Computed values

| Formula | System | Functional | Remark | Fermi level above the amorphous Al$_2$O$_3$ VBM at which charge states +1 and 0 have equal formation energy [eV] |
|---|---|---|---|---|
| substitutional silicon (Si_Al) near the interface in an amorphous Al$_2$O$_3$-on-SiO$_2$ stack, both layers amorphous | at a depth of 4.9 Å in amorphous Al$_2$O$_3$ from interface 2, 5-fold coordinated by O | TASK | one site in one model; a metastable level in HSE06; includes a wider rearrangement of the stack; the same calculation in HSE06 missed its lab check | 4.61 |